{"formula": "ordered InAs0.75P0.25", "sg": "No. 215", "case": "+2.25% uniaxial strain parallel to [001]", "xc": "DFT-PBE", "cell volume per atom [Å3/atom]": 28.8}
{"formula": "ordered In0.5Ga0.5As", "sg": "No. 156", "case": "under biaxial strain of +1.5% in the (11-20) plane", "xc": "GFN1-xTB (tight binding)", "cell volume per atom [Å3/atom]": 25.6}
{"formula": "ordered MoS0.5Se1.5", "sg": "No. 44", "case": "under biaxial strain of +2% in the (010) plane", "xc": "rev-vdW-DF2", "CBM effective mass [m0]": 0.66}
{"formula": "CdZnSiO4", "sg": "No. 51", "xc": "MACE-MPA-0+D3(BJ) (machine-learned potential)", "formation energy from the elements [eV per atom]": -1.89}
{"formula": "Zn2TiMnO6", "sg": "No. 123", "xc": "DFT (LDA)", "remark": "not the ground state", "magnetic moment [μ_B/atom]": 0.30}
{"formula": "Ni3ISn2N", "sg": "R3m", "xc": "DFT-PBEsol", "electronic density of states near the Fermi level (within about 0.2 eV) [states/eV per atom]": 0.465}
{"formula": "MnFePdNi5", "sg": "No. 71", "case": "+2.4% equibiaxial strain in (010), other strain components zero", "xc": "DFT-PBEsol", "magnetic moment [μ_B/atom]": 1.24}
{"formula": "ZnGeN2 (zinc germanium nitride)", "sg": "No. 156", "xc": "DFT-PBEsol", "remark": "doubtful: it includes the strain energy of another functional's geometry", "energy per atom referenced to the R3m structure [meV/atom]": 11.96}